Computed values

| Compound | Space group | System | Method | Remark | Result |
|---|---|---|---|---|---|
| I$_{6}$Li$_{2}$Te | R$\bar{3}$ | - | HSE12s | - | electron effective mass 1.29 m_e |
| In$_{3}$Sc$_{5}$ | Cmmm | - | DFT-PBEsol | - | bulk modulus B 70 GPa |
| As$_{3}$GaIn$_{3}$P | Cm | - | DFT-PBEsol | - | formation energy from the elements -0.21 eV per atom |
| BeGe$_{2}$P$_{4}$Sn | I$\bar{4}$ | - | PET-OMAD-S (machine-learned potential) | without LO-TO splitting | ω$_{max}$(Γ) 545 cm^-1 |
| CaMg2S3 | C2/c | - | optB88-vdW | doubtful: it includes the strain energy of another functional's geometry | formation energy from the elements -1.90 eV per atom |
| Ce2FeRuSi2 | P-4m2 | - | mBEEF | doubtful | DOS within ~0.2 eV of E$_{F}$ 1.176 states/eV per atom; spin polarization ratio near the Fermi energy 42.59 %; maximum atom-resolved spin moment 0.872 μ_B |
| Ir$_{10}$TaTi | Pmmm | - | DFT-PBEsol | - | atomic volume 14.3 Å3/atom |
| AgAs$_{2}$Ba$_{2}$Li | P$\bar{6}$m2 | - | PBEsol0 | - | calculated bandgap energy 1.68 eV |
| AgCo | R$\bar{3}$m | +1.6% biaxial strain in (0001), no Poisson relaxation | DFT-r2SCAN | - | magnetic moment per atom 0.94 μB per atom |
| Ga$_{2}$S$_{3}$ | I4$_{1}$md | +2% [001] uniaxial strain | DFT-PBEsol | - | electron effective mass 0.26 m_e |
| GeSi$_{2}$Sn | C2/m | - | DFT-r2SCAN | doubtful: a label or description may not fit the structure that was computed | DOS within ~0.2 eV of E$_{F}$ 0.453 states/eV per atom |
| K4Ta3NbO12 | Im-3m | +2% biaxial strain in the (111) plane | DFT-HSE06 | - | calculated bandgap energy 3.15 eV |
| Au$_{3}$C$_{6}$KN$_{6}$Ni | P312 | - | DFT-HSE06 | - | calculated bandgap energy 2.86 eV |
| AgO$_{2}$Pt | P2/m | - | DFT-r2SCAN | - | unit-cell edge length a 6.243 Å; b-axis lattice constant 3.099 Å; c-axis lattice parameter 6.371 Å; theoretical density 10.20 g/cm^3; ⟨d$_{NN}$⟩ 2.063 Å; conventional unit cell angle β 117.8 deg |
| CuNiPt | P3m1 | - | DFT-HSE06 | doubtful | atomic volume 13.3 Å3/atom |
| As$_{3}$B$_{7}$Sb$_{4}$ | R3 | - | DFT-r2SCAN | - | calculated minimum vertical band gap 2.239 eV |
| InLa$_{2}$Te | R$\bar{3}$m | - | SevenNet-l3i5 (machine-learned potential) | doubtful: it relaxed to a cell whose proportions differ from the given one's by over 8% | C$_{44}$ 38.62 GPa; Voigt-Reuss-Hill Poisson ratio ν$_{VRH}$ 0.288; v$_{L}$ (polycrystal) 3.174 km s⁻¹; speed of sound (shear waves, polycrystal) 1.731 km s⁻¹; Debye temperature (elastic) 174.1 K |
| GeRh$_{5}$ | C2/m | - | SevenNet-l3i5 (machine-learned potential) | - | atomic volume 14.4 Å3/atom |
| F$_{6}$MoNa$_{2}$ | P$\bar{3}$1m | under biaxial strain of -0.75% in the (10$\bar{1}$0) plane | PET-OMat-S (machine-learned potential) | - | atomic volume 14.1 Å3/atom |
| Cd7S3SeTe3 | R3m | - | DFT-PBEsol | - | DOS within ~0.4 eV of E$_{F}$ 0.233 states/eV per atom |
| BaCaHN | P6$_{3}$mc | - | LAK | - | formation energy from the elements -0.59 eV per atom |
| NiSe$_{4}$Y$_{5}$ | I4/m | - | DFT (LDA) | - | DOS within ~0.2 eV of E$_{F}$ 0.658 states/eV per atom |
| Rb4TeSSe4 | Cm | +2.4% biaxial strain in the (100) plane | DFT-PBEsol | - | strain-induced change in total energy 3.085 meV per atom; average in-plane normal stress (+ tensile, − compressive) 0.619 GPa |
| H$_{4}$MgTl$_{2}$ | I4/mmm | - | DFT-HSE06 | - | atomic volume 16.1 Å3/atom |